Simulation summary

* trigonal RbMnBiCl6 [P312, No. 149]: GGA-PBEsol isotropic aggregate V_P 2.622 km s⁻¹, polycrystalline shear wave velocity 1.319 km s⁻¹, Debye temperature Θ_D from the average sound velocity 139.1 K
* monoclinic HgZnSeTe [C2, No. 5], P1 order with 50% unlike pairs: HSE06 heat of formation -0.5 eV/atom
* NbPt4S6Se4 [P3m1], +0.8% uniaxial strain along [11-20]: PBEsol+DMFT largest persistent d-electron local moment in the paramagnet 0.254 μ_B, maximum short-time (τ = 0) d-shell moment 1.704 μ_B, quasiparticle mass renormalisation 1.167
* triclinic MgGe2O5 [P-1, No. 2]: GW (G0W0 from HSE06) theoretical VBM–CBM gap 5.7 eV
* Sn4Si3 [R3m], -1% biaxial strain in the (0001) plane: r²SCAN length of lattice vector a 4.257 Å, c-axis lattice parameter 74.61 Å, mass density 4.758 g/cm^3, average nearest-neighbor distance 2.591 Å, shortest center-to-vertex distance in the Sn coordination polyhedron 2.597 Å, maximum distance from Sn to its first-shell neighbors 2.825 Å
* monoclinic Cd8S6TeSe [Pm, No. 6], on the lattice of Hg8S6TeSe: GGA-PBEsol hole effective mass m_h* harmonically averaged over directions 0.279 m0, median photon energy hν for optical transitions 4.787 eV
* CaMnAs [P4/nmm], at 4.5 GPa: LDA net magnetic moment μ 0.7 μB/atom
* 2H-strontium nickelate, +3% uniaxial strain along [1-100]: r²SCAN average volume per atom 12 A^3/atom